- wolframite-type ScTaO4 in P2/c: r2SCAN with independent particles and HSE06's gap, at 589 nm real part of the complex refractive index at 589 nm 2.12
- SrCaHg₄ in P6/mmm, no. 191: PBEsol with the coupling to phonons electronic heat capacity coefficient γel 11.66 mJ/(mol K²)
- Na3TaTe4 in I-43m, compare: mixture: PBEsol against the same mixture PBEsol energy relative to the mixture of competing phases 99 meV atom⁻¹
- Bi₂SCl in R3̄m, no. 166, temperature: 300, doping: 20: a constant relaxation time in r2SCAN with spin-orbit coupling thermopower at room temperature for electron doping of 10²⁰ cm⁻³ within the constant scattering time approximation -64 μV/K, Seebeck coefficient at room temperature and a hole concentration of 10²⁰ cm⁻³ in the constant relaxation time approximation 93 μV/K
- 3R-Lu₂CCl₂: r2SCAN+D4 calculated Kane energy at the minimum direct band gap 1.48 eV, calculated optical absorption edge minus bandgap 0.14 eV
- Pt₂ZnGe₂ in P3̄m1, no. 164: r2SCAN, for the best-conducting or the mean polarisation (remark: above a zero of ε1 at 1.20 eV that is too damped to count) lowest plasmon excitation energy (polarization-averaged or polarized along the best-conducting direction) 15.02 eV
- Ti3C2 in Immm: DFT-PBEsol 300 K nanowire resistivity for a square cross section 8 nm on a side 26.8 μΩ cm
- Ra4PtSe3 in P4/mmm: r2SCAN+rVV10 ΔHf -1.82 eV/atom
- LiHf₂Re in Fm3̄m, no. 225: DFT-r2SCAN ρ(300 K) 21.3 μΩ cm
- LiPbSeBr in P4/nmm, no. 129: DFT-HSE06 calculated min. direct gap 1.54 eV
- CsCl-type LiTl: anisotropic Eliashberg theory in PBEsol anisotropic Eliashberg Tc 2.2 K
- Rb₃MoO₄F in R3m, no. 160: DD-r2SCANH with spin-orbit coupling calculated electronic band gap 8.69 eV